Simulation summary

GaLaCa2S5 in P4/mmm by r2SCAN -> net spin moment 0.00 μ_B/atom
BiPbOF3 in P4/nmm by r2SCAN -> net spin moment 0.00 μ_B/atom
CoFeMn in I4mm by r2SCAN -> net spin moment 2.64 μ_B/atom
AlNb2C MAX phase by r2SCAN -> net spin moment 0.00 μ_B/atom
Os5Ru4Ti7Sb4 in R3m by r2SCAN -> net spin moment 0.00 μ_B/atom
TiMnGe in P-62m by PBEsol -> net spin moment 0.00 μ_B/atom
AlGa2Ru4Cr in I4/mmm by r2SCAN -> net spin moment 0.15 μ_B/atom
NbTiAgO5 in Cm by r2SCAN+rVV10 -> net spin moment 0.00 μ_B/atom
In3Lu2P5 in R-3m by r2SCAN+rVV10 -> net spin moment 0.00 μ_B/atom
TlNiInI6 in P-1 by r2SCAN+U -> net spin moment 0.00 μ_B/atom
In2ZnGeN4 in Pc by r2SCAN -> net spin moment 0.00 μ_B/atom
CaMn2Co5 in P63/mmc by r2SCAN -> net spin moment 1.99 μ_B/atom
SnMgSb2 in P-42c by r2SCAN+rVV10 -> net spin moment 0.00 μ_B/atom
TcMoP2 in P-6m2 by PBEsol -> net spin moment 0.00 μ_B/atom
LiCaFeN2 in P21/c by r2SCAN -> net spin moment 0.00 μ_B/atom
GaHF4 in R3c by r2SCAN+rVV10 -> net spin moment 0.00 μ_B/atom